Simulation summary

Within HSE06 on r2SCAN geometries, Ga_As at the As core of the perfect 60° dislocation in GaAs (space group F-43m) (Burgers vector 1/2⟨110⟩, line along ⟨110⟩, glide plane (111), core structure: glide set, with a 5/7 ring and a single period, one defect per 16.0 Å of line) (remark: not checked against measurements) is found to have a transition level above the bulk valence band (-1/-2, in the bulk) of 0.73 eV.

Na on Cd's site at the Cd core of the Frank partial of interstitial type in CdTe (space group F-43m) (Burgers vector 1/3⟨111⟩, line along ⟨110⟩, fault plane (111), lowest core structure found, one defect per 18.5 Å of line) was studied in HSE06 on r2SCAN geometries (remark: not checked against measurements; includes the potential of a charged line, which depends on the cell), where its transition level above the bulk valence band (+1/-1, at the core) equals 1.22 eV.

Hydrogen on the nitrogen sublattice at a threading edge dislocation with b = 1/3⟨11-20⟩ in AlN (space group P6₃mc) (Burgers vector 1/3⟨11-20⟩, line along [0001], glide plane (1-100), core structure: 4 ring, one defect per 10.0 Å of line) was studied in r²SCAN (remark: not checked against measurements), where its transition level above the bulk valence band (+2/0, at the core) equals 2.24 eV, its transition level above the bulk valence band (0/-1, at the core) equals 2.44 eV, its transition level above the bulk valence band (+2/0, in the bulk) equals 2.60 eV, its transition level above the bulk valence band (0/-1, in the bulk) equals 4.14 eV and its transition level above the bulk valence band (-1/-2, in the bulk) equals 4.74 eV.

Within r²SCAN, B interstitial at the C-core 90° basal Shockley partial dislocation in SiC (space group P6₃mc) (4H polytype, Burgers vector 1/3⟨1-100⟩, line along ⟨11-20⟩, glide plane (0001), core structure: glide set, with the double-period reconstruction, one defect per 12.3 Å of line) (remark: not checked against measurements) is found to have a transition level above the bulk valence band (+1/-1, at the core) of 0.96 eV, a transition level above the bulk valence band (+3/+2, in the bulk) of 0.56 eV, a transition level above the bulk valence band (+2/+1, in the bulk) of 1.12 eV and a transition level above the bulk valence band (+1/-1, in the bulk) of 2.16 eV.

Within r²SCAN, interstitial Zn at the Al core of the 30° Shockley partial in AlP (space group F-43m) (Burgers vector 1/6⟨112⟩, line along ⟨110⟩, glide plane (111), core structure: glide set, with its core atoms paired along the line, one defect per 15.5 Å of line) (remark: not checked against measurements; includes the potential of a charged line, which depends on the cell) is found to have a transition level above the bulk valence band (+2/+1, at the core) of 1.38 eV and a transition level above the bulk valence band (+1/0, at the core) of 1.51 eV.

H interstitial at the 30° Shockley partial dislocation in C (space group Fd-3m) (Burgers vector 1/6⟨112⟩, line along ⟨110⟩, glide plane (111), core structure: glide set, with its core atoms paired along the line, one defect per 10.1 Å of line) was studied in r²SCAN (remark: not checked against measurements), where its transition level above the bulk valence band (+1/0, at the core) equals 0.41 eV, its transition level above the bulk valence band (0/-1, at the core) equals 2.66 eV, its transition level above the bulk valence band (+1/0, in the bulk) equals 1.00 eV and its transition level above the bulk valence band (0/-1, in the bulk) equals 3.39 eV.